Simulation summary

According to DFT (PBEsol), CsCrTe<sub>2</sub> in No. 160 has an electron band mass of 0.33 m_0.